{"formula": "NbTeI3", "sg": "P2/c", "case": "temperature: 300", "xc": "r2SCAN+rVV10", "maximum directional lattice thermal conductivity at 300 K from the Boltzmann transport equation with r2SCAN [W m⁻¹ K⁻¹]": 1.22, "isotopically pure average lattice thermal conductivity at 300 K (r2SCAN, BTE) [W m⁻¹ K⁻¹]": 0.75, "four-phonon scattering rate of heat-carrying phonons normalized to their total rate at 300 K (Boltzmann equation, r2SCAN functional) [%]": 8.0, "MFP below which phonons contribute 50% of κ_lat at 300 K (r²SCAN, BTE) [nm]": 24.4, "a-axis lattice thermal conductivity at 300 K (r2SCAN, phonon BTE) [W m⁻¹ K⁻¹]": 0.65, "κph(300 K) parallel to b from the Peierls–Boltzmann equation at the r²SCAN level [W m⁻¹ K⁻¹]": 0.39}
{"formula": "lutetium silver vanadium telluride (LuAgV2Te4)", "sg": "P21/m, no. 11", "case": "temperature: 300", "xc": "r²SCAN", "remark": "without scattering by spins", "maximum directional lattice thermal conductivity at 300 K from the Boltzmann transport equation with r2SCAN [W m⁻¹ K⁻¹]": 1.08, "isotopically pure average lattice thermal conductivity at 300 K (r2SCAN, BTE) [W m⁻¹ K⁻¹]": 0.85, "a-axis lattice thermal conductivity at 300 K (r2SCAN, phonon BTE) [W m⁻¹ K⁻¹]": 0.87, "κph(300 K) parallel to b from the Peierls–Boltzmann equation at the r²SCAN level [W m⁻¹ K⁻¹]": 1.08, "c-axis κ_lat at 300 K from first-principles Boltzmann transport (r²SCAN) [W m⁻¹ K⁻¹]": 0.59}